Calculated properties

YRu2GeC [Cmcm], La substituting for Y, 16.7% La | PBEsol | density of states within about 0.4 eV of the Fermi level 0.614 states/eV per atom
intermetallic Ti2ZnAl [P4/mmm], Va_Ti^{0}, 32-atom supercell | PBEsol | density of states within about 0.4 eV of the Fermi level 0.927 states/eV per atom
yttrium scandium hafnium nitride (YSc2Hf3N6) [C2/m], Hf_Sc^{0}, 36-atom supercell | HSE06 (remark: doubtful) | density of states within about 0.4 eV of the Fermi level 0.176 states/eV per atom
CN4Nb3Ta2 [P-6m2] | PBEsol | density of states within about 0.4 eV of the Fermi level 0.314 states/eV per atom
intermetallic Mg14YSn [P-6m2], Va_Mg^{0} (next to 12 Mg), 32-atom supercell | HSE06 | density of states within about 0.4 eV of the Fermi level 0.454 states/eV per atom
intermetallic Pt3Cu8 [C2/m], Co_Pt (next to 11 Cu and 1 Pt), 1 out of 9 | PBEsol | density of states within about 0.4 eV of the Fermi level 0.478 states/eV per atom | spin polarisation near the Fermi level -23.02 % | net spin moment of the cell 1.515 μB | largest spin moment on one atom 1.551 μB
α-Cr2Ti, W_Ti, 1 out of 8 | PBEsol | density of states within about 0.4 eV of the Fermi level 0.661 states/eV per atom
C4Si2TaTi5 [P-3m1], Va_Ti^{0} (site 3 of 3), 48-atom supercell | HSE06 | density of states within about 0.4 eV of the Fermi level 0.280 states/eV per atom
potassium hafnium tantalum oxide (K3HfTa2O9) [P-3m1], Sb_Ta, 1 out of 6 | HSE06 | density of states within about 0.4 eV of the Fermi level 0.345 states/eV per atom
intermetallic La7Ni16 [Fmm2], Pd_Ni (6-fold site), 1 out of 32 | PBEsol | density of states within about 0.4 eV of the Fermi level 0.636 states/eV per atom
intermetallic Mn3Fe3Ga2 [Pmmm], Fe_Ga^{0}, 32-atom supercell | PBEsol (remark: doubtful) | density of states within about 0.4 eV of the Fermi level 0.931 states/eV per atom | spin polarisation near the Fermi level 9.08 % | net spin moment of the cell 41.48 μB | largest spin moment on one atom 2.176 μB
intermetallic MnPd7 [Fm-3m] | HSE06 (remark: not the ground state) | density of states within about 0.4 eV of the Fermi level 0.512 states/eV per atom | spin polarisation near the Fermi level -65.22 % | largest spin moment on one atom 4.511 μB
intermetallic UNi4Zn [F-43m] | PBEsol+SOC | density of states within about 0.4 eV of the Fermi level 1.274 states/eV per atom
tantalum vanadium silicide (TaVSi) [Pnma] | TASK | density of states within about 0.4 eV of the Fermi level 0.369 states/eV per atom
rhodium bismuth sulfide (Rh3Bi2S2) [I213], Se_S, 1 out of 8 | r2SCAN | density of states within about 0.4 eV of the Fermi level 0.475 states/eV per atom
intermetallic Hf4ZrCu [P4/mmm], Sc_Zr, 1 out of 4 | SOGGA | density of states within about 0.4 eV of the Fermi level 1.070 states/eV per atom
AsNpSe [P4/nmm] | r2SCAN | density of states within about 0.4 eV of the Fermi level 0.674 states/eV per atom | spin polarisation near the Fermi level 76.02 % | largest spin moment on one atom 3.603 μB
Hf3N [P6322] | HSE06 (remark: doubtful: the average over energy may be far from the value at the Fermi level itself, and can even change the other way) | density of states within about 0.4 eV of the Fermi level 0.278 states/eV per atom
intermetallic Ni3Sn [P63/mmc], Sb_Sn, 1 out of 6 | LDA | density of states within about 0.4 eV of the Fermi level 0.836 states/eV per atom
T2-phase B2GeTa5, Al_B, with 25% aluminum | r2SCAN | density of states within about 0.4 eV of the Fermi level 0.357 states/eV per atom
titanium niobium germanide (Ti2Nb3Ge3) [P63/mcm], Mo_Ti, 1 out of 8 | HSE06 (remark: doubtful: the cells may differ in a second way, such as a distortion that only some of them made, so their differences needn't come from the stated change) | density of states within about 0.4 eV of the Fermi level 0.533 states/eV per atom
intermetallic CoCuIn2 [P4/mmm], In_Co^{0}, 32-atom supercell | r2SCAN | density of states within about 0.4 eV of the Fermi level 0.326 states/eV per atom | spin polarisation near the Fermi level 0.92 % | net spin moment of the cell 1.113 μB | largest spin moment on one atom 1.092 μB
hafnium nickel selenide (Hf6NiSe2) [P31m] | TM | density of states within about 0.4 eV of the Fermi level 0.609 states/eV per atom
L12 Fe3Ge, Be_Fe, 1 out of 24 | r2SCAN | density of states within about 0.4 eV of the Fermi level 0.498 states/eV per atom | spin polarisation near the Fermi level -11.63 % | largest spin moment on one atom 2.810 μB